Computed values

Q: What does r2SCAN+rVV10 give for Cs2MoO2S2 (C2/c)?
A: The electron density of states mass is 4.4 m_e, the effective density of conduction states at 300 K is 2.3e+20 per cm³, the distance to the next conduction band is 0.30 eV, the hole mass is 2.2 m_e, the hole density of states mass is 4.5 m_e and the effective density of valence states at 300 K is 2.4e+20 per cm³.

Task: estimate the r2SCAN+rVV10 result for C14H26N4O8S (P1).
Answer: electron density of states mass 8.2 m_e, effective density of conduction states at 300 K 5.9e+20 per cm³, distance to the next conduction band 0.02 eV, hole density of states mass 15 m_e, effective density of valence states at 300 K 1.5e+21 per cm³ and distance to the next valence band 0.28 eV